DFT results

With hybrid DFT (HSE06), we obtain for an O vacancy near the interface of SiO2 on Si3N4 (model 2) (0.6 Å into the amorphous SiO2 from interface 1, at a site bonded to 2 Si) (remark: one site in one model; this method missed its lab check) a +2/0 CTL referenced to the VBM of amorphous Si$_3$N$_4$ of 0.73 eV, a (+2/0) charge transition level below the CBM of amorphous Si$_3$N$_4$ of 3.71 eV, a +2/0 CTL referenced to the VBM of amorphous SiO$_2$ of 3.48 eV, a (+2/0) charge transition level below the CBM of amorphous SiO$_2$ of 4.00 eV, a 0/-1 CTL referenced to the VBM of amorphous Si$_3$N$_4$ of 3.41 eV and a (0/-1) charge transition level below the CBM of amorphous Si$_3$N$_4$ of 1.03 eV.